Calculated properties

crystal	space group	method	calculated energy band gap [eV]	experiment
NaScCr$_2$O$_8$	I-4m2	HSE06 hybrid DFT	3.2	-
ordered Hf$_{0.5}$Zr$_{0.5}$Se$_{0.5}$S$_{2.5}$	Pm	HSE06 hybrid DFT	1.6	-
Hg3Ge3Si5O17	P1	HSE06 hybrid DFT	3.1	-
Sr$_2$CdCl$_4$F$_2$	P-4m2	HSE06 hybrid DFT	4.8	-
Tl2PbOsO6	R-3	HSE06 hybrid DFT	0.6	-
ordered Na$_{0.25}$Li$_{0.75}$I	Pca2$_1$	r2SCAN+rVV10	4.5	-
BeThO$_3$	P2$_1$	HSE06 hybrid DFT	5.9	-
SrBeBiH	P3m1	HSE06 hybrid DFT	1.8	-
Ba$_3$Zr$_2$Te$_3$S$_4$	I4/mmm	HSE06 hybrid DFT	0.8	-
La$_2$Be$_2$O$_5$	C2/c	HSE06 hybrid DFT	5.7	-
chalcopyrite CuGaS$_2$	I-42d	an optimally tuned hybrid with spin-orbit coupling	2.3	band gap 2.49 eV
K2TaNbO6	R3m	HSE06 hybrid DFT	3.6	KTa0.5Nb0.5O3 (alloy): band gap 3.6 eV
GaAlV2O8	Cm	r2SCAN meta-GGA	2.6	-
Mg$_3$Pd$_3$GeSb$_2$	Imm2	DFT (PBEsol)	0.0	-
LiMnSb	F-43m	r2SCAN meta-GGA	1.1	-
Li$_2$MgHfS$_4$	I-4	r2SCAN meta-GGA	3.9	-
NaScS$_2$	R3m	HSE06 hybrid DFT	2.7	-
NbWHSe$_4$	P-6m2	optB86b-vdW	0.9	-
barium lanthanum silver chloride BaLaAgCl6	P3	HSE06 hybrid DFT	5.3	-
AgBiTi$_2$O$_6$	R3	HSE06 hybrid DFT	3.6	-
RbIBr$_2$	I4/mcm	DD-r2SCANH with spin-orbit coupling	3.0	-
TlAgSe	Pnma	HSE06 with spin-orbit coupling	1.0	-
LiAlF$_4$	Cccm	PBE0	10.6	-
BiVO$_4$	Pmn2$_1$	DFT (PBEsol)	2.5	-